Simulation summary

Calculations on the (0001) rhombohedral Pt$_{2}$Sb$_{3}$ surface [R$\bar{3}$, #148] with DFT (r2SCAN) (remark: perhaps lowered by a distortion) yield an E$_{surf}$ of 0.64 J m⁻². With DFT (r2SCAN), we obtain for rhombohedral Ba$_{3}$(AsO$_{4}$)$_{2}$ [R$\bar{3}$m, #166] (remark: without LO-TO splitting) a maximum zone-center phonon frequency (no LO-TO splitting) of 836 cm⁻¹. With DFT (r2SCAN), we obtain for trigonal BaThZn$_{2}$Si$_{2}$ [P$\bar{3}$m1, #164] a mean formation energy of a set of vacancies of 1.87 eV. Calculations on rhombohedral Ba$_{4}$NiPt$_{3}$Si$_{4}$ [R3, #146] with DFT (r2SCAN) yield a mean formation energy of a set of vacancies of 2.11 eV. With DFT (r2SCAN), we obtain for orthorhombic Ti$_{2}$TaC$_{3}$ [Cmmm, #65] an incompressibility of 292 GPa. Calculations on monoclinic FeAl$_{7}$Nb$_{8}$O$_{32}$ [Pm, #6] with DFT (r2SCAN) yield an incompressibility of 190 GPa. Calculations on orthorhombic Rb$_{2}$Pd$_{2}$S$_{3}$ [Fmmm, #69] with G0W0@r2SCAN (with r2SCAN's spin-orbit coupling added) yield a smallest direct bandgap in single-shot GW (G₀W₀) with spin–orbit effects of 2.39 eV and a calculated minimum direct gap minus fundamental gap from G0W0 with spin-orbit coupling of 0.19 eV. With DFT (r2SCAN), we obtain for the (001) tetragonal Rb$_{2}$Ti$_{2}$Nb$_{5}$O$_{10}$ surface [I4/mmm, #139] an E$_{vac}$ − E$_{F}$ of 1.58 eV.